{"formula": "SnIn2GeTe4", "sg": "P2/m, No. 10", "case": "neutral Ge on the In site (Ge_In) (site 2 of 2), 32-atom cell", "xc": "DFT (r2SCAN)", "density of states within about 0.4 eV of the Fermi level [states/eV per atom]": 0.356}
{"formula": "Ba2ZnGa4Ge3", "sg": "P-4m2", "case": "neutral Ga vacancy (site 2 of 3), 30-atom cell", "xc": "r²SCAN+SOC", "density of states within about 0.4 eV of the Fermi level [states/eV per atom]": 0.279}
{"formula": "Ru7Ta6", "sg": "R-3m, No. 166", "case": "neutral Ru monovacancy (V_Ru) (6-fold site), 52-atom cell", "xc": "r²SCAN+SOC", "density of states within about 0.4 eV of the Fermi level [states/eV per atom]": 1.051}
{"formula": "Ca2Cu7Al3", "sg": "P2/m", "case": "In substituting for Al (next to 2 Al and 6 Cu), 1 in 6", "xc": "DFT (PBEsol)", "density of states within about 0.4 eV of the Fermi level [states/eV per atom]": 0.436}
{"formula": "Pt2La3", "sg": "R-3, No. 148", "xc": "r²SCAN+D3(BJ)-ATM", "density of states within about 0.4 eV of the Fermi level [states/eV per atom]": 0.910}
{"formula": "RuNb15", "sg": "Pm-3m, No. 221", "xc": "DFT (PBEsol)", "density of states within about 0.4 eV of the Fermi level [states/eV per atom]": 1.197}
{"formula": "Zr5YN6", "sg": "C2/m, No. 12", "case": "neutral Zr monovacancy (V_Zr) (site 2 of 3), 36-atom cell", "xc": "WC", "density of states within about 0.4 eV of the Fermi level [states/eV per atom]": 0.256}
{"formula": "Ni2B", "sg": "I4/mcm", "case": "S substituting for B, 1 in 8", "xc": "hybrid DFT (HSE06)", "density of states within about 0.4 eV of the Fermi level [states/eV per atom]": 0.317}
{"formula": "Rh2Ta", "sg": "I41/amd, No. 141", "xc": "EV93", "density of states within about 0.4 eV of the Fermi level [states/eV per atom]": 0.568}
{"formula": "ScPtAu", "sg": "I4mm", "case": "Ti substituting for Sc, 20% Ti", "xc": "DFT (PBEsol)", "density of states within about 0.4 eV of the Fermi level [states/eV per atom]": 0.468}
{"formula": "In4YLa3", "sg": "P4/mmm, No. 123", "case": "Ag incorporated on the In sublattice (Ag_In) (8-fold site), 1 in 16", "xc": "DFT (r2SCAN)", "density of states within about 0.4 eV of the Fermi level [states/eV per atom]": 0.659}
{"formula": "ZnY6Te3S2", "sg": "C2/m, No. 12", "xc": "r²SCAN+SOC", "density of states within about 0.4 eV of the Fermi level [states/eV per atom]": 0.392}
{"formula": "Sn4SiGe5", "sg": "Cm, No. 8", "case": "Bi incorporated on the Sn sublattice (Bi_Sn) (site 2 of 4), 1 in 12", "xc": "optB88-vdW", "density of states within about 0.4 eV of the Fermi level [states/eV per atom]": 0.156}
{"formula": "ZrHfGe2", "sg": "R-3m, No. 166", "case": "neutral Hf on the Zr site (Hf_Zr), 28-atom cell", "xc": "r²SCAN+SOC", "density of states within about 0.4 eV of the Fermi level [states/eV per atom]": 0.211}
{"formula": "ZnIrNb", "sg": "P-62m, No. 189", "case": "Ga incorporated on the Zn sublattice (Ga_Zn), 1 in 9", "xc": "DFT (LDA)", "density of states within about 0.4 eV of the Fermi level [states/eV per atom]": 0.697}
{"formula": "TaSiC2", "sg": "R3m, No. 160", "xc": "rev-vdW-DF2", "remark": "doubtful: the average over energy may be far from the value at the Fermi level itself, and can even change the other way", "density of states within about 0.4 eV of the Fermi level [states/eV per atom]": 0.334}
{"formula": "Ta3CaBa4O12", "sg": "Im-3m, No. 229", "case": "C incorporated on the O sublattice (C_O) (next to 1 Ta), 4.17% C", "xc": "DFT (PBEsol)", "density of states within about 0.4 eV of the Fermi level [states/eV per atom]": 0.022}
{"formula": "InAuPd2", "sg": "P4/mmm, No. 123", "xc": "DFT (LDA)", "density of states within about 0.4 eV of the Fermi level [states/eV per atom]": 0.228}
{"formula": "La2AsSe", "sg": "I41/amd, No. 141", "xc": "DFT (PBEsol)", "density of states within about 0.4 eV of the Fermi level [states/eV per atom]": 0.424}
{"formula": "PdCoSr2N", "sg": "P4/mmm, No. 123", "case": "Ba incorporated on the Sr sublattice (Ba_Sr), 1 in 12", "xc": "r²SCAN+rVV10+SOC", "density of states within about 0.4 eV of the Fermi level [states/eV per atom]": 0.430}
{"formula": "Pd2MoGe3", "sg": "Pmc21, No. 26", "case": "neutral Mo on the Ge site (Mo_Ge) (next to 2 Ge, 1 Mo and 5 Pd), 24-atom cell", "xc": "DFT (r2SCAN)", "density of states within about 0.4 eV of the Fermi level [states/eV per atom]": 0.353}
{"formula": "purple gold (Al2Au)", "xc": "MVS", "density of states within about 0.4 eV of the Fermi level [states/eV per atom]": 0.283}
{"formula": "L21 AlCu2Ti", "case": "Ca incorporated on the Ti sublattice (Ca_Ti), 1 in 8", "xc": "r²SCAN+SOC", "density of states within about 0.4 eV of the Fermi level [states/eV per atom]": 0.347}
{"formula": "Zr6CuSb2", "sg": "P-62m", "case": "In substituting for Sb, 16.7% In", "xc": "hybrid DFT (HSE06)", "density of states within about 0.4 eV of the Fermi level [states/eV per atom]": 0.634}